Simulation summary

According to DD-PBE0 on HSE06 geometries, the vacancy–N complex (V_P–N_P) in cubic GaP (charge 0, spin 1/2, about C1 symmetry, nucleus: P with 4 Ga at 2.34 to 2.44 Å, 2.44 Å from the atom with the most spin) (remark: this charge is never the stable one) has an atomic spin population (Voronoi partitioning) of 0.067 electrons.
At the PBEsol on HSE06 geometries level, the Ti–Mg complex (Ti_Hf–Mg_Hf) in HfZrO4 [Pc] (polar orthorhombic phase, Hf and Zr in alternate (001) planes, charge -1, spin 1/2, about C1 symmetry, nucleus: Ti with 7 O at 1.78 to 2.57 Å, part of the defect, 3.8 Å from the atom with the most spin) (remark: this charge is never the stable one) shows an atomic spin population (Voronoi partitioning) of -0.001 electrons.